formula  space group  case  theory  remark  result
gaseous AlBr2I  -  name: dibromoiodoaluminium  G0W0@ωB97X-D3(BJ)//ωB97X-D3(BJ)  not checked against measurements  binding energy of occupied level 8 (counted from the highest, with levels of like energy grouped) 21.6 eV; binding energy of occupied level 9 (counted from the highest, with levels of like energy grouped) 24.4 eV
Ru(0001), with a quarter layer of O in hcp hollows (2×2)  -  band of the rock of CH3 bonded to N (mixed with the antisymmetric deformation of CH3 bonded to N; the higher in wavenumber of 2 such; 4 modes per cell) at the reacting site after the step Ti(NMe2)4 → Ti(NMe2)3* + NMe2*, 1.0 nm² cell  r²SCAN+rVV10  not checked against measurements; the product may have lower forms  infrared intensity (per cell, field normal to the surface) 6.0 km/mol
reaction CH3C(CH2)CH2* → tmm* + H* on Al/Ru-terminated RuAl(110)  -  tmm: trimethylenemethane  harmonic transition-state theory on r²SCAN+rVV10//rev-vdW-DF2  the same calculation in rev-vdW-DF2 missed its lab check on barriers; a stray imaginary mode, so a lower structure may lie near; the slab's lower magnetic state isn't used  log10 of the forward rate constant in s⁻¹ (200 °C) 7.9; log10 of the forward rate constant in s⁻¹ (300 °C) 8.9; log10 of the forward rate constant in s⁻¹ (400 °C) 9.6; log10 of the backward rate constant in s⁻¹ (300 °C, per site at unit coverages) 6.5
Si0.5Ge0.5(100)-2×1 with one H saturating the dangling bond of each dimer atom  -  etch step (*Si)GeH3 + H(g) → *Si• + GeH4(g) (H• breaking the last Ge-Si back bond, from the Ge side; once the site has reacted with 2 H2), site Ge initially bonded to H (1.53 Å), H (1.53 Å), H (1.54 Å) and Si (2.40 Å), breaking the 2.40 Å bond, 1.22 nm² cell  r²SCAN+rVV10  this method missed its lab check on barriers; no saddle was found; one random arrangement of the alloy; semilocal DFT tends to lower or remove radicals' barriers  activation barrier (from the start of the path) 0.00 eV; overall barrier (largest rise from any state to a later one, desorption included) 0.25 eV
amorphous Ga-Zn-O with Ga:Zn = 5:1  -  Ga atom (bonded to 4 O at 1.83 to 1.89 Å), quenched structure 5, no defects  r²SCAN with semicore states  such values missed their lab check; a learned potential made the glass  quadrupole coupling C_Q of ⁷¹Ga 11.4 MHz
a free-standing (111) film of 5 cation layers cut from polar orthorhombic (Pca21) Hf0.5Zr0.5O2  -  polar axis c, Hf and Zr in alternate planes, with 4 × (O added as a peroxide) on each face per 45 Å² cell  one-shot HSE06 on r²SCAN+rVV10 orbitals and geometries  not checked against measurements; the k-mesh can miss a band edge  electron affinity (from the bulk band edge, polarization's positive face) 2.47 eV; electron affinity (from the bulk band edge, polarization's negative face) 3.60 eV
Rh(cod)Cp adsorbed on Rh(211) precovered with 7.9 NH per nm²  -  1.78 nm² cell, cod: 1,5-cyclooctadiene  rev-vdW-DF2  this method missed its lab check on clean surfaces  formation energy (against Rh(cod)Cp(g)) -1.02 eV
3C-SiC (F-43m) at a substitutional V doping level of 7.6×10²⁰/cm³ (1.56% of Si sites)  -  ordered doping, neutral -42m-symmetry centers, lattice parameters constrained to those of the undoped r2SCAN crystal  r²SCAN  not checked against measurements; another form is close in energy, and other methods may prefer it  mean nearest-neighbor distance of V 1.965 Å; displacement of V from the lattice site 0.00 Å; magnetic moment per dopant 1 μB; mean nearest-neighbor distance of the replaced atom in the undoped host 1.887 Å; mean linear lattice strain if the cell were freed 0.099 %; linear lattice strain per dopant density 1.31 Å³
pre-reaction complex of the gas-phase protolysis Ti(CH3)Cl3 + HN(CH3)2 → Ti(N(CH3)2)(CH3)Cl2 + HCl  -  2S+1 = 1  r²SCAN-D4//ωB97X-D3(BJ)  not checked against measurements  enthalpy at 298 K relative to the separated reactants -66.9 kJ/mol
cubic niobium nitride  Fm-3m, No. 225  relaxed [111] tensile loading at a fixed hydrostatic pressure of −2 GPa, stress and strain measured from equilibrium at that pressure  r²SCAN  in r2SCAN the structure is unstable, or nearly so, even before it's strained  true tensile stress (at 30% tensile strain) 70.5 GPa; true tensile stress (at 32.5% tensile strain) 76.7 GPa; true tensile stress (at 35% tensile strain) 82.4 GPa; true tensile stress (at 37.5% tensile strain) 87.4 GPa; true tensile stress (at 40% tensile strain) 91.6 GPa; true tensile stress (at 42.5% tensile strain) 94.9 GPa
the (22-43) twin boundary in WC-type TaN  -  -  PBEsol + Landauer transport  the same calculation in r2SCAN missed its lab check on pure metals' clean boundaries; sensitive to the cell, as the crystal has few channels; its magnetic state is unsure  specific resistance 81.0 fΩ m²; mean electron reflection probability 77.0 %; Landauer conductance per area 0.009509 ×10¹⁵ S/m²
Mn on Mo's site beside an adatom of H in free-standing monolayer 2H-MoTe2  -  -  rev-vdW-DF2  the same atoms are lower as another defect; its spin or shape changed in this method; not checked against measurements  formation energy when neutral (from α-Mn, H2 gas and bcc Mo) 2.02 eV
amorphous Ga-Zn-O with Ga:Zn = 1:5  -  Zn atom (bonded to 4 O; 2.80 Å from the defect) at interstitial H (charge +1; as a hydroxyl; nearest metals Zn at 2.5 Å, Zn at 2.5 Å, Zn at 2.6 Å, Zn at 2.8 Å and Zn at 2.9 Å)  HSE06 on r²SCAN geometries  such values missed their lab check; a learned potential made the glass; includes a lasting rearrangement of the glass  quadrupole coupling C_Q of ⁶⁷Zn -12.4 MHz
SnS-type SnTe monolayer  -  at -2% biaxial strain, in a form that is relaxed from a start with the two planes slid opposite ways, and the metals close together between the chalcogens, on the polar form's lattice  PBEsol  not checked against measurements; it has no polar well  energy relative to the polar form 208.20 meV per 4-atom cell
an O vacancy with added H near the interface of amorphous HfO2 on amorphous InGaZnO4  -  0.8 Å into the amorphous InGaZnO4 from interface 1  HISS  one site in one model; a nearby site is lower; a lower state of another sort isn't counted; includes a wider rearrangement of the stack; a lower structure may be missing; the passivant doesn't stay bonded at the defect; not checked against measurements  passivation reaction energy (negative if exothermic) exchanging atoms with H2 molecules (Fermi level at mid-gap of amorphous InGaZnO4) -2.48 eV
RuO4 on fluorinated bixbyite Y2O3(111) (3.1 bridging F/nm²)  -  intact molecule, surface coverage 0.52 nm^-2  rev-vdW-DF2//r²SCAN+rVV10  not checked against measurements  adsorption energy (negative if bound) -1.05 eV
OH-terminated amorphous InGaZnO4 (6.9 OH nm⁻²)  -  band of the antisymmetric Si-C stretch of CH3 bonded to Si (mixed with the rock of CH3 bonded to Si; skeletal bend at Si bonded to two C and two O; one mode per cell) at the reacting site after the step O-H* + O-SiMe2(NMe2)* → (O)2SiMe2* + HNMe2 (earlier: SiMe2(NMe2)2 binds at O-H and loses NMe2 as HNMe2), simulation cell of 1.2 nm²  rev-vdW-DF2  such values missed their lab check in r2SCAN+rVV10; one small patch, and a learned potential made the glass; the product may have lower forms  harmonic wavenumber 767 cm-1
h-BN  P63/mmc  N on B's site next to Si on B's site, at the measured lattice, charge +1, atom: N with 3 N at 1.46 to 1.49 Å, part of the defect  HSE06 ΔSCF on r²SCAN geometries  such values missed their lab check  core-level N 1s binding-energy shift (relative to the perfect crystal) 4.65 eV
C dangling bond (three Si back bonds) near the interface of SiO2 with the polar faces of 4H-SiC  -  0.8 Å into the 4H-SiC from interface 2, the C face, (000-1), of 4H-SiC against SiO2, total charge +1, reaction: among the atoms of C-H + H on an anion, a step that breaks O-H and forms C-H  HISS  one path at one site in one model; the same calculation in HSE06 missed its lab check  energy of the final state relative to the neutral dangling bond alone, H2 in the gas and a hole at the valence edge of 4H-SiC -2.20 eV
atomic Br adsorbed on Si-terminated tetragonal WSi2(112) precovered with 6.4 Br per nm²  -  1.24 nm² cell  r²SCAN+rVV10//rev-vdW-DF2  the same calculation in rev-vdW-DF2 missed its lab check on clean surfaces; the surface itself rearranges; the layer rearranges into a higher form than its reference, and a lower one may exist; the layer has a lower arrangement that the search missed  adsorption energy (negative if bound) -2.75 eV; change in adsorption energy from the clean surface (positive if weaker) 0.67 eV
hydroxylated low-cristobalite SiO2(101) with 4.9 non-geminal silanols per nm²  -  etch step (*O)3Si(OH) + HF(g) + HF(g) → (*O)3SiF + HF(g) + H2O(g) (HF replacing OH, with a second HF as the proton's relay), cell area 1.63 nm²  rev-vdW-DF2//r²SCAN+rVV10  not checked against measurements  co-adsorption energy of both molecules before reaction (negative if bound) -1.24 eV
gaseous SrI  -  name: strontium monoiodide  G0W0@ωB97X-D3(BJ)//ωB97X-D3(BJ)  not checked against measurements  binding energy of occupied level 1 (counted from the highest, with levels of like energy grouped) 5.8 eV; binding energy of occupied level 2 (counted from the highest, with levels of like energy grouped) 9.0 eV; binding energy of occupied level 3 (counted from the highest, with levels of like energy grouped) 9.6 eV; binding energy of occupied level 4 (counted from the highest, with levels of like energy grouped) 19.5 eV
gaseous MnEt(CO)5⁺  -  doublet, cation of: pentacarbonyl(ethyl)manganese  ωB97X-D3(BJ)  -  lowest Hirshfeld spin population on one carbonyl ligand -0.02; highest Hirshfeld spin population on one carbonyl ligand 0.04
initially bare Nb(110), after adsorbing 3.3 Br per nm²  -  0.92 nm² cell  rev-vdW-DF2//r²SCAN+rVV10  r2SCAN+rVV10 missed its lab check on level shifts  work function 4.35 eV; change in work function from the unmodified surface -0.37 eV
tetragonal P42/nmc Hf0.25Zr0.75O2 with La substituting 6.25% of the cation sites and charge-compensating vacancies on 1.56% of the O sites  -  0 GPa, Zr23Hf7La2O63 quasirandom supercell, single configuration  r²SCAN+rVV10  -  effective coordination number of La 7.2; mean bond length of La 2.417 Å; effective coordination number of Zr 6.6; mean bond length of Zr 2.151 Å; effective coordination number of Hf 6.4; mean bond length of Hf 2.132 Å
hexagonal osmium  P6_3/mmc, No. 194  Ga in solid solution  PBEsol on r²SCAN geometries  the same calculation in r2SCAN missed its lab check on differences between solutes  equilibrium activation energy of diffusion by vacancies, from its most stable site 6.03 eV
amorphous In-Zn-O with In:Zn = 1:2  -  O atom (bonded to 3 In and 1 Zn; 3.19 Å from the defect) at an O vacancy holding one H (charge +1; as H on metal; the missing O was bonded to 2 In and 2 Zn; nearest metals Zn at 2.0 Å, In at 2.1 Å, Zn at 2.1 Å, In at 2.5 Å and Zn at 2.9 Å)  r²SCAN  not checked against measurements; a learned potential made the glass; without the cell's charged background, about 0.2 eV higher per unit of positive charge; with the core hole its sign may differ  initial-state O 1s binding-energy shift (relative to its element's mean in the defect-free film) -0.45 eV; initial-state O 1s binding-energy shift (relative to the same atom without the defect) 0.09 eV
tetragonal zirconium trialuminide  I4/mmm, No. 139  suspended (101)-oriented film, 2 nm in thickness,, D0₂₃, 41 atomic layers, symmetric Al termination, cleaved 0.49 Å above the next Al plane  r²SCAN  not checked against measurements  excess energy over the bulk crystal (0 K, surplus atoms referred to Al metal) 0.206 eV/atom; excess energy per nominal surface area (0 K, surplus atoms referred to Al metal) 1.91 J/m²
hexagonal zirconium diboride  P6/mmm, No. 191  oxygen trapped by the boron vacancy, B vacancy creation plus O insertion beside 1 B, chemical potentials set by O2 gas and pure boron  r²SCAN  not checked against measurements  solution energy (without zero-point energy) 1.40 eV; solution energy (with zero-point energy) 1.44 eV
TS2 for the aqueous Cl2 oxidation of the Ga-As bond in the Ga(OH)2(H2O)-AsH2 cluster model of GaAs  -  3 further explicit waters, etchant at 1 mol/L, multistep oxidation; at this point: Ga-Cl forms and Ga-As breaks  B3LYP-D4/C-PCM  -  Ga-As distance (bond to the leaving group) 2.602 Å; magnitude of the imaginary frequency 74 cm-1; Ga-Cl distance (forming bond) 3.192 Å; angle between the forming bond and the bond to the leaving group 170 degrees
Ti3AlC(001)/amorphous HfO2/Ti3AlC(001)  -  added O atom (bonded to 1 Al at 1.82 Å and 2 Hf at 2.00 to 2.13 Å; 1.8 Å into the amorphous HfO2 from the electrode's outer plane) at interstitial O (1.8 Å into the amorphous HfO2 from the electrode's outer plane) in a stack  r²SCAN  one small model of the interface; the stack's own moments are left out  Bader charge of O (ground state) -1.53 e; gain of electrons on the atom with a core hole (in the bands within about 1 eV of the Fermi level) 0.00
gas-phase dissociation LaCl2(OEt)⁻ → LaCl2⁻ + OEt  -  -  ωB97M-V//ωB97X-D3(BJ)  not checked against measurements; a structure keeps a stray imaginary mode  dissociation energy at 0 K 4.66 eV